{"compound": "Al8As6BInSb4", "space_group": "Pm", "method": "DFT-PBEsol", "energy relative to the composition-weighted average of BAl4As3Sb2 and InAl4As3Sb2 in their R3m forms [meV atom⁻¹]": -15.96}